First-principles data

Crystal; Symmetry; Method; Bulk modulus [GPa]; experiment
CoCu; P6̄m2; MACE-MPA-0 (machine-learned potential); 162; -
HfZrGe₂O₈; I4̄; GGA-PBE; 206; -
TaNb₅N₆; P6̄2m; MACE-MPA-0 (machine-learned potential); 406; -
CsRbKCrF₆; F4̄3m; GGA-PBEsol; 41; -
Sb₂STe₂; R3m; PBE+D3(BJ); 42; -
SnSi2GeO8; P-1; SevenNet-0 (machine-learned potential); 225; -
FeCoPtNi; Pmmm; EAM (force field); 185; -
Ru4Te5Se3; R3; GGA-PBEsol; 138; -
In₃GaSe₂S₂; P3m1; PBE+D3(BJ); 29; -
WMo₃S₈; Pm; SevenNet-l3i5+D3(BJ) (machine-learned potential); 67; -
Zn3CdTeSe3; R3m; Stillinger-Weber (force field); 65; -
GaAl₅PSb₂As₃; Pm; PET-OMat-S (machine-learned potential); 60; -
NbTaV₂Se₈; P1̄; PET-OMat-S (machine-learned potential); 50; -
YAl₄N₅; C2/m; PET-OMat-S (machine-learned potential); 149; -
NbW₃C₄; Imm2; PET-OMat-S (machine-learned potential); 350; -
β-mercury sulfide; -; PBEsol+D3(BJ); 66; HgS (α (cinnabar), P3121): bulk modulus = 19.4 GPa (298 K)